Simulation summary

When a neutral In vacancy (site 1 of 8) in In8N3Sb5 in Cm (48-atom cell) is calculated with DFT-PBEsol, the N(E) within ~0.4 eV of E_F is 0.280 states/eV per atom.
When palladium-site ruthenium (next to 6 Ge, 2 Ni and 2 Pt) in monoclinic platinum palladium nickel germanide PtPd2Ni5Ge8 in No. 6 (site fraction 1/4) is calculated with WC, the N(E) within ~0.4 eV of E_F is 0.327 states/eV per atom.
We ran DFT (LDA) on phi-AgIn2 in I4/mcm and found that its N(E) within ~0.4 eV of E_F is 0.405 states/eV per atom.
We ran DFT-r2SCAN on indium-site lead in hexagonal niobium indium gallium boride Nb4InGaB2 in No. 187 (site fraction 1/4) and found that its N(E) within ~0.4 eV of E_F is 0.325 states/eV per atom.
When vanadium-site manganese (8-fold site) in tetragonal V-W compound V5W4 in No. 139 (site fraction 1/15) is calculated with MVS, the N(E) within ~0.4 eV of E_F is 0.899 states/eV per atom.
We ran DFT-r2SCAN on a neutral iron antisite on the silicon site (site 2 of 4) in orthorhombic lanthanum ruthenium iron silicide La2RuFeSi4 in No. 38 (32-atom simulation cell) (remark: doubtful) and found that its N(E) within ~0.4 eV of E_F is 0.531 states/eV per atom, its spin polarization near E_F is -5.22 %, its total spin magnetic moment of the cell is 5.111 μB and its largest local spin magnetic moment μ_spin is 2.658 μB.
We ran r²SCAN-L on monoclinic Ag-Al compound Ag6Al5 in No. 8 and found that its N(E) within ~0.4 eV of E_F is 0.318 states/eV per atom.
We ran DFT-HSE06 on hexagonal Zr-Mn-Sn compound Zr6MnSn2 in No. 189 and found that its N(E) within ~0.4 eV of E_F is 0.791 states/eV per atom.
When a neutral hafnium monovacancy (site 2 of 3) in orthorhombic Hf-Nb-Ru compound Hf5NbRu6 in No. 71 (24-atom simulation cell) is calculated with r²SCAN-L, the N(E) within ~0.4 eV of E_F is 0.295 states/eV per atom.
When iron-site indium (15-fold site) in η-Fe5Si3 (site fraction 1/20) is calculated with r²SCAN+rVV10, the N(E) within ~0.4 eV of E_F is 0.607 states/eV per atom, the spin polarization near E_F is -54.71 % and the largest local spin magnetic moment μ_spin is 2.327 μB.
When cubic Ti-Nb-W-Al compound TiNbWAl in No. 216 is calculated with TPSS, the N(E) within ~0.4 eV of E_F is 0.617 states/eV per atom.
When a neutral oxygen monovacancy (4-fold site) in orthorhombic nickel oxide Ni3O4 in No. 65 (28-atom simulation cell) is calculated with DFT-r2SCAN, the N(E) within ~0.4 eV of E_F is 0.162 states/eV per atom, the spin polarization near E_F is 78.55 %, the total spin magnetic moment of the cell is 16 μB and the largest local spin magnetic moment μ_spin is 1.618 μB.